{"formula": "Ge2Sb2SeTe4 (010)", "sg": "Cm, no. 8", "case": "11.8 Å thick film", "xc": "r2SCAN meta-GGA", "surface energy [J/m2]": 0.1}